Calculated properties

Compound  Space group  Case  Functional  Remark  Ionization potential [eV]
NbMnIrAl  F-43m  (110) surface, 10.7 Å film  HISS  -  5.05
AuRhO2  P63/mmc  (10-10) surface, 13.3 Å film  HISS+SOC  -  5.44
orthorhombic GaCsBr₄  Pnma, #62  (001) facet, film 10.0 angstroms in thickness  r²SCAN  -  7.41
cubic Tl₂PdCl₆  Fm-3m, #225  (111) facet, film 11.2 angstroms in thickness  rSCAN  -  7.40
tetragonal V₂HfCaO₈  I-4m2, #119  (100) facet, film 3.5 angstroms in thickness  HSE  -  8.19
Ti2Te3  C2/m  (010) surface, 3.7 Å film  r²SCAN  -  4.99
KClF2  R-3m  (11-20) surface, 13.0 Å film  SCAN+rVV10  -  6.66
monoclinic AuScBaSe₃  P2₁/m, #11  (010) facet, film 4.1 angstroms in thickness  DFT-LDA  -  5.57
monoclinic Mg₂GeSiO₆  P2₁/c, #14  (010) facet, film 7.6 angstroms in thickness  r2SCAN+rVV10  -  6.71
tetragonal MgBaAsF  P4/nmm, #129  (100) facet, film 13.1 angstroms in thickness  N12-SX  -  3.89
hexagonal BiNaK₂  P6₃/mmc, #194  (10-10) facet, film 9.8 angstroms in thickness  HISS  -  2.63
tetragonal NbGdO₄  -  (101) facet, film 4.7 angstroms in thickness  HISS  -  6.68
Ge2PtS2Te2  -  sheet  SG4  -  5.72
tetragonal UNa₄O₅  I4/m, #87  (001) facet, film 4.6 angstroms in thickness  r2SCAN+rVV10  -  4.54
Hf₃S₂SeTe₃  -  neutral vacant sulfur site in a sheet, periodic cell with 36 atoms  HSE  doubtful: the k-mesh, or the interpolation on it, may be too coarse  4.51
rhombohedral GeTe  R-3m, #166  2D slab, 1-layer slab  r2SCAN+SOC  -  4.41